The point defect I_Se (site 5 of 7) in monoclinic Al8Se7S (#6) (1 in 14) was studied in rSCAN (remark: doubtful: it includes the strain energy of another functional's geometry), where its substitution energy equals 1.7 eV.

C substituting for N in TaNbN2 (P-6m2) (1 in 24) was studied in DFT (PBEsol), where its substitution energy equals 1.2 eV.

Co substituting for Fe in collapsed tetragonal CaFe2As2 (I4/mmm) (1 in 10) was studied in MACE-MPA-0 (machine-learned potential), where its substitution energy equals -0.3 eV.

The point defect B_Ge in α-Ge (1 in 54) was studied in DFT (PBE), where its substitution energy equals 1.0 eV.

Within rVV10, the point defect Ga_Ge in trigonal Sc2Ge2Te5 (#164) (1 in 8) is found to have a substitution energy of -0.2 eV.

The point defect Al_Ge (site 3 of 5) in monoclinic Ge5Si3 (#8) (1 in 20) was studied in SevenNet-l3i5 (machine-learned potential), where its substitution energy equals 0.3 eV.

Within DFT (PBE), the point defect F_O (site 4 of 6) in trigonal Zn2CdMg3O6 (#156) (1 in 18) is found to have a substitution energy of -0.2 eV.

The point defect Ga_Si (site 1 of 2) in tetragonal LuSi2NbO8 (#119) (1 in 6) was studied in DFT (PBE) (remark: doubtful: it includes the strain energy of another functional's geometry), where its substitution energy equals 5.8 eV.

Within PET-OMAD-S (machine-learned potential), the point defect Zr_Nb in hexagonal NbBaS3 (#194) (1 in 6) is found to have a substitution energy of -1.6 eV.

Sb substituting for Si (8-fold site) in LaMg4Si3 (P4/mmm) (1 in 12) was studied in DFT (PBEsol), where its substitution energy equals 0.0 eV.

Within MACE-MPA-0 (machine-learned potential), the point defect Mo_Sb in rhombohedral Na3SbSeS3 (#160) (1 in 4) is found to have a substitution energy of -0.7 eV.

The point defect Se_P in tetragonal NbP (#109) (1 in 18) was studied in SevenNet-0 (machine-learned potential), where its substitution energy equals 0.6 eV.

Within optB88-vdW, As substituting for Si (next to 3 Ge and 1 Si) in Ge2Si3 (P-1) (1 in 18) (remark: doubtful: it includes the strain energy of another functional's geometry) is found to have a substitution energy of 0.7 eV.

The point defect Se_Sb in trigonal Ga3As2Sb (#156) (1 in 4) was studied in PET-OMat-S (machine-learned potential), where its substitution energy equals -0.7 eV.

The point defect Al_Mo in hexagonal MoWSe4 (#187) (1 in 4) was studied in PBE+D3(BJ), where its substitution energy equals 2.9 eV.

Within DFT-LDA, Au substituting for Mg in MgSiN2 (R-3m) (1 in 7) (remark: doubtful: it includes the strain energy of another functional's geometry) is found to have a substitution energy of 7.1 eV.

Sb substituting for Si in diamond cubic Si (Fd-3m) (1 in 54) was studied in SevenNet-0 (machine-learned potential), where its substitution energy equals 0.3 eV.

Within r2SCAN meta-GGA, the point defect In_Ge in rhombohedral Ru4GeSi3 (#146) (1 in 4) is found to have a substitution energy of 1.4 eV.

Within PET-MAD-S 1.6 (machine-learned potential), the point defect In_Si in tetragonal SiGe2C (#115) (1 in 8) is found to have a substitution energy of 1.2 eV.

The point defect Ga_Al (site 2 of 4) in monoclinic AlAg (#6) (1 in 16) was studied in MACE-MPA-0 (machine-learned potential), where its substitution energy equals 0.1 eV.

Within DFT (PBEsol), the point defect Cl_I in tetragonal Ta2Se8I (#97) (1 in 4) (remark: doubtful: the cells may differ in a second way, such as a distortion that only some of them made, so their differences needn't come from the stated change) is found to have a substitution energy of -0.2 eV.

Within PET-MAD-S 1.6 (machine-learned potential), the point defect Si_Al in layered hexagonal AlN (#194) (1 in 16) is found to have a substitution energy of 1.5 eV.

Within PET-OMat-S (machine-learned potential), the point defect Zn_Al (site 1 of 2) in tetragonal Al2NiNb (#119) (1 in 18) is found to have a substitution energy of 0.7 eV.

The point defect P_Te (3-fold site) in rhombohedral In3Te4 (#166) (1 in 16) was studied in r²SCAN+D3(BJ), where its substitution energy equals 1.1 eV.